Simulation summary

According to DFT-PBEsol, NbTaHfN3 [I4mm] (keeping the HfTaNbC3 lattice) has a theoretical band-gap energy of 0.0 eV.

At the DFT (LDA) level, a 2D slab of ZrHfSe4 shows an IP of 5.7 eV.

According to DFT-PBEsol, PrBa2SbO6 [Fm-3m] ((110) in-plane biaxial strain of +2.4%) has a volumetric mass density of 6.551 g/cm³, an average nearest-neighbor distance of 2.238 Å, a shortest Sb–neighbor distance in the first coordination shell of 2.018 Å, a longest Sb bond length in the first coordination shell of 2.051 Å and a strain perpendicular to the (110) plane of -2.039 %. In the lab, unstrained PrBa2SbO6 (Fm-3m) shows a density of 6.676 g/cm³.

According to DFT (r2SCAN), In2AlN3 [Immm] has a bulk modulus K of 207 GPa.

According to GFN1-xTB (tight binding), wurtzite beryllium selenide has a modulus of rigidity (Hill average) of 69.37 GPa, a Young's modulus E in the Hill approximation of 165.1 GPa, a C11 of 188.0 GPa, a C12 of 48.61 GPa, a C13 of 26.37 GPa and a C33 of 219.5 GPa.

According to DFT-PBEsol, SnSi2CGe2 [P3m1] (uniaxially strained by -3% along [0001], zero transverse strain) has a strain energy per atom of 11.87 meV per atom and an axial stress under uniaxial loading (tensile positive) of -6.522 GPa.

According to rSCAN, HfWTi2O8 [Cmmm] (-3% uniaxial strain along [100]) (remark: doubtful: the run may have ended in a false, metastable or unconverged electronic or spin state) has a density of states N(E) averaged over approximately E_F ± 0.4 eV of 0.463 states/eV per atom, a DOS spin polarization near E_F of 28.08 % and a maximum site-projected spin moment of 0.304 Bohr magnetons.

According to optB88-vdW, WSnSe4 [P2/m] has a density of states N(E) averaged over approximately E_F ± 0.2 eV of 0.343 states/eV per atom.